Calculated properties

According to HSE06-D3(BJ)//r2SCAN+rVV10, a neutral Bi atom on Si's site in hydrogen-covered silicon (001)-2×1 surface with its in-plane lattice parameter changed by +1.5% (2.44 nm² cell) (remark: r2SCAN+rVV10 missed its lab check; its electronic state is in doubt) has an E_seg, 9th → 1st (outermost) layer (negative if favorable) of 0.41 eV, a layer-9-to-layer-2 segregation energy, negative values favour segregation of -0.17 eV, a third-layer segregation energy between the dimer rows, referenced to the ninth layer, negative if favourable of -0.18 eV, a segregation energy from the ninth to the third atomic layer (under a dimer row), negative if favourable of 0.14 eV, an E(layer 4, between dimer rows) − E(layer 9) of -0.12 eV and an E(layer 4, under a dimer row) − E(layer 9) of 0.21 eV.